First-principles data

crystal, space group, case, functional, E_vac − E_CBM [eV]
YLuSe2F2 (11-20) surface, R-3m, 4.0 Å film, PBE, 3.6